formula	space group	system	theory	remark	result
non-crystalline In-Zn oxide of metal composition In:Zn = 1:1	-	O atom (bonded to 1 In and 2 Zn; 1.98 Å from the defect) at interstitial H (charge -1; as a hydroxyl; nearest metals Zn at 2.5 Å, In at 2.6 Å, In at 2.8 Å, Zn at 2.8 Å and In at 3.5 Å)	LAK on r²SCAN geometries	such values missed their lab check; a learned potential made the glass; it may ionize in a larger cell; metals trap two of the electrons, and in HSE06 such forms are almost never as stable as charge +1; includes a lasting rearrangement of the glass	quadrupole coupling C_Q of ¹⁷O 3.11 MHz
ferroelectric LiTaO3	R3c	Ni on Li's site	DD-RSH-CAM	this charge state isn't settled	distance from the Ni atom to its nearest neighbour, O (charge +3) 2.02 Å; displacement of the Ni atom from the lattice site (charge +3) 0.10 Å; distance from the Ni atom to its nearest neighbour, O (charge +2) 1.96 Å; displacement of the Ni atom from the lattice site (charge +2) 0.21 Å; distance from the Ni atom to its nearest neighbour, O (charge +1) 2.07 Å; displacement of the Ni atom from the lattice site (charge +1) 0.19 Å
NiCl2 + SiCl3 → NiCl + SiCl4 (abstraction, gas phase)	-	-	CCSD(T)//ωB97X-D3(BJ)	the same calculation in ωB97M-V missed its lab check on transition metals' reaction enthalpies	reaction enthalpy at 298 K -95.7 kJ/mol
amorphous In-Ga oxide (In:Ga = 2:1)	-	O atom (bonded to 4 In; 2.65 Å from the defect) at an O vacancy with one H 4.3 Å away (charge -1; as H on metal; the missing O was bonded to 2 In and 1 Ga; the metals nearest to the vacant site are In at 1.8 Å, In at 2.0 Å, In at 2.2 Å, In at 2.3 Å and In at 3.8 Å)	DFT-r2SCAN	not checked against measurements; a learned potential made the glass; it may ionize in a larger cell; metals trap two of the electrons, and in HSE06 such forms are almost never as stable as charge +1; without the cell's charged background, about 0.2 eV higher per unit of positive charge; with the core hole its sign may differ	initial-state O 1s binding-energy shift (relative to its element's mean in the defect-free film) -0.20 eV; initial-state O 1s binding-energy shift (relative to the same atom without the defect) 0.28 eV
surface-fluorinated α-Al2O3(0001), 10.2 F nm⁻²	-	reaction Al* + F* + H(Me2amd)(g) → Al(Me2amd)* + HF(g) (Me2amd = N,N'-dimethylacetamidinate) at a top Al atom (originally bonded to 3 F and 3 O), rebuilt surface structure, A_cell = 1.37 nm²	HSE06-D3(BJ)//r²SCAN+rVV10	not checked against measurements; the surface has many rebuilt forms, and lower ones may exist	reaction energy of the ligand's uptake -1.67 eV
non-crystalline In-Ga oxide of metal composition In:Ga = 3:1	-	O atom (bonded to 3 In; 2.65 Å from the defect) at an O vacancy holding two H (charge 0; as two H on metals; the missing O was bonded to 3 In and 1 Ga; nearest metals In at 2.1 Å, Ga at 2.2 Å, In at 2.3 Å, In at 2.4 Å and In at 3.3 Å)	DFT-r2SCAN	such values missed their lab check; a learned potential made the glass	quadrupole coupling C_Q of ¹⁷O 4.82 MHz; field-gradient asymmetry η 0.68
Si(100)-(2×1):H surface (one H per dimer atom) after substitution of I for H at 1.7 sites/nm²	-	recoil ejection of SiI from the surface, kick along the outward normal to the group SiI as a whole, which has 3 Si-Si bonds to the surface and whose Si lies 2.28 Å below the highest atom, 1.18 nm² cell at 0 K, one trajectory after a recoil of 31.24 eV, the departing fragment being the kicked atoms with any ligands that hung on them, less any that have broken away	r²SCAN molecular dynamics	-	greatest force pulling the departing fragment back 4.56 eV/Å; rise of the departing fragment at the greatest force 1.23 Å
Ta-site Nb in amorphous Ta40W35Si25	-	site average	RPBE on r²SCAN geometries	not checked against measurements; a learned potential made the glass; only 2 sites gave a value	substitution energy (against bulk Nb and bulk Ta) -0.06 eV
bare Pt(111) surface	-	ordered monolayer of the alkyne C10H18 (R-C≡CH → RCC* + ½ H2, R = octyl)	optB88-vdW on rev-vdW-DF2 geometries	not checked against measurements; a small difference, which magnifies errors	reaction energy per added molecule (on going from 3.75 to 4.28 per nm², negative if favourable) -1.2 eV; reaction energy per added molecule (on going from 4.28 to 5.00 per nm², negative if favourable) -2.4 eV
amorphous mixed oxide of indium, gallium and zinc in the atomic proportions 2:1:3	-	O atom (bonded to 1 In and 3 Zn; 3.68 Å from the defect) at interstitial H (charge -1; as H on metal; nearest metals Zn at 1.6 Å, Zn at 1.7 Å, Ga at 2.5 Å, Zn at 2.5 Å and Ga at 3.0 Å)	DFT-r2SCAN	not checked against measurements; a learned potential made the glass; usually not the lowest form at this charge; without the cell's charged background, about 0.2 eV higher per unit of positive charge; with the core hole its sign may differ	initial-state O 1s binding-energy shift (relative to its element's mean in the defect-free film) -0.59 eV; initial-state O 1s binding-energy shift (relative to the same atom without the defect) 0.02 eV
short-circuited TiN(111)/Al0.67Sc0.33N(0001)/TiN(111) capacitor with a wurtzite film and Ti-terminated electrodes	-	8 cation planes thick, ordered alloy with zigzag chains of the rarer cation, rock-salt TiN strained to fit the film, single domain, with Si in place of all the outermost cations at its top interface, polarized away from the top interface	RPBE on r²SCAN+rVV10 geometries	not checked against measurements; the electrode is strained by up to 5.6%; an interface reacted; carriers spilled into the film in r2SCAN+rVV10, so barriers and fields reflect a pinned band edge, not the interface	shift of the top interface's electron barrier from the stoichiometric interface's -1.05 eV
antipolar orthorhombic (Pbca) Hf0.75Zr0.25O2 with Al on 12.5% of the cation sites and compensating vacancies on 3.12% of the O sites	-	stress-free, one quasi-random Hf21Zr7Al4O62 cell	DFT (LDA)	not checked against measurements	energy relative to the polar Pca21 phase -6.5 meV per formula unit